Simulation summary

An O atom (bonded to 3 In; 2.54 Å from the defect) at an O vacancy holding one H (charge -1; as H on metal; the missing O was bonded to 4 In; nearest metals In at 1.9 Å, In at 2.2 Å, In at 2.4 Å, In at 2.4 Å and In at 3.4 Å) in amorphous In2O3 was studied in LAK on r²SCAN geometries (remark: such values missed their lab check; a learned potential made the glass; it may ionize in a larger cell; metals trap two of the electrons, and in HSE06 such forms are almost never as stable as charge +1; includes a lasting rearrangement of the glass), where its ¹⁷O quadrupolar coupling constant C_Q equals 4.83 MHz.

Within detailed balance with unit sticking on RPBE//rev-vdW-DF2, IrF3* on Ir(100) (remark: the same calculation in rev-vdW-DF2 missed its lab check on binding energies) is found to have a log10 of the rate constant for desorption in s⁻¹ at 200 °C of -16.4, a log10 of the rate constant for desorption in s⁻¹ at 300 °C of -10.4 and a log10 of the rate constant for desorption in s⁻¹ at 400 °C of -6.2.

Within r²SCAN ΔSCF on r²SCAN+rVV10 geometries, a Ga atom (in C2H4Ga; bonded to 2 C, and to 2 O of the surface) of the adsorbed product of the step O-GaEt2* → O-Ga(CH2CH2)* + C2H6 (earlier: GaEt3 binds at O-H and loses Et as C2H6) on α-cristobalite SiO2 (101) with silanol number αOH = 4.9 nm⁻² (single silanols) (adsorbate coverage of 0.61 per nm²) (remark: its lab check passed, but had no case like this; its calibration, in a metal, may not carry over; the product may have lower forms) is found to have a BE(Ga 2p3/2) relative to E_vac of the surface prior to adsorption (single-line experimental calibration) of 1123.14 eV.

The etch step (*Ge)2SiCl2 + Cl2(g) → (*Ge)SiCl3 + *GeCl (Cl2 breaking the Si-Ge back bond; once the site has reacted with 1 Cl2) on Si0.5Ge0.5(100)-(2×1), with one Cl on each dimer atom (at the Si that starts bonded to Cl at 2.03, Cl at 2.09, Ge at 2.37 and Ge at 2.43 Å, whose 2.43 Å bond breaks, 1.22 nm² cell) was studied in r²SCAN+rVV10 (remark: includes the strain of a crowded layer; one random arrangement of the alloy; so low a frequency is only rough), where its lower bound for the imaginary wavenumber at the transition state equals 72 cm^-1.

Cu diffusion along the coincidence interface of Ru(0001) with Si-terminated 3C-SiC(111) (lattices matched 4:3 by surface cells, in-plane rotation 30°, SiC lattice strained to fit by 1.4% and 1.4%) was studied in GGA-PBEsol (remark: the same calculation in r2SCAN missed its lab check; an idealized interface; metastable, as the host can rebuild around the defect), where its segregation energy referenced to the solute's lowest-energy site in bulk Ru (negative values favor segregation) equals -0.78 eV.

Within RPBE//r²SCAN+rVV10, the reaction 1/2 F2(g) → F(surface) on F-adsorbed Cu(100) (θ = 15.8 F/nm², initially adsorbate-free surface) (lateral cell area of 1.01 nm²) (remark: r2SCAN+rVV10 missed its lab check; a rebuilt layer, which a real surface needn't reach) is found to have a mean reaction energy between zero coverage and this coverage of -2.31 eV and an average reaction energy from 11.8 per nm² to this coverage of -2.06 eV.

Within binary-encounter-Bethe (BEB) theory on G0W0 levels//ωB97X-D3(BJ), gaseous W(CO)2(PH3) (name: dicarbonyl(phosphine)tungsten) (remark: not checked against measurements) is found to have a maximum total electron-impact ionization cross section of 19.6 Å² and an electron impact energy at maximum σ_ion of 68 eV.

R3m InGaZnO4 with 11.1% of the Zn atoms replaced by Pb (1.4×10²¹ cm⁻³) (host crystal with unmixed Ga and Zn layers at its undoped r2SCAN lattice constants, regularly spaced neutral dopants, without spin-orbit effects) was studied in HSE06 on r²SCAN geometries (remark: not checked against measurements), where its computed mean energy of the in-gap impurity band above the valence band maximum equals 1.77 eV, its computed lowest energy of the dopant-induced band in the gap, referenced to the top of the valence band equals 1.48 eV, its computed upper edge of the dopant-induced band in the gap with respect to the valence-band maximum equals 1.83 eV, its occupied fraction of the impurity-derived gap states equals 100 %, its Pb site-projected character of the impurity band (IB) within the bandgap equals 32 % and its percentage of the dopant-induced band in the gap residing on the atoms next to lead equals 51 %.

Within HSE06 (relaxed in HSE06) + transition-state theory with r²SCAN prefactors, oxygen vacancy in amorphous indium–zinc oxide (In:Zn atomic ratio 1:1) (N = 162 atoms, sample 4) (remark: a learned potential made the glass; not checked against measurements) is found to have a log10 of the diffusion prefactor in cm²/s (charge +2, 100 to 400 °C) of -1.5.

Within G0W0@ωB97X-D3(BJ)//ωB97X-D3(BJ), gaseous PF4 (name: phosphorus tetrafluoride) (remark: not checked against measurements) is found to have a BE of occupied level 1 (levels counted from the highest, degeneracies grouped) of 10.8 eV, a BE of occupied level 2 (levels counted from the highest, degeneracies grouped) of 16.0 eV, a BE of occupied level 3 (levels counted from the highest, degeneracies grouped) of 16.3 eV, a BE of occupied level 4 (levels counted from the highest, degeneracies grouped) of 16.8 eV, a BE of occupied level 5 (levels counted from the highest, degeneracies grouped) of 17.3 eV and a BE of occupied level 6 (levels counted from the highest, degeneracies grouped) of 17.6 eV.

Within rev-vdW-DF2, N2O adsorbed on Rh(111) precovered with 2.5 Me-amd per nm² (1.57 nm² cell, Me-amd: N,N'-dimethylacetamidinate) (remark: this method missed its lab check on clean surfaces) is found to have an adsorption energy ΔE_ads (exothermic negative) of -0.89 eV.

Within BEEF-vdW + harmonic transition-state theory on rescaled rev-vdW-DF2 geometries and vibrations, outdiffusion of atomic boron at the cobalt/silicon-terminated CoSi2(110) surface (1.2 at./nm² of B, subsurface-to-surface migration between the most stable sites, starting depth up to 2.15 Å) (remark: not checked against measurements; a host atom moved far off its site) is found to have a lg(k/s⁻¹) at 200 °C of 9.2, a lg(k/s⁻¹) at 300 °C of 9.9 and a lg(k/s⁻¹) at 400 °C of 10.3.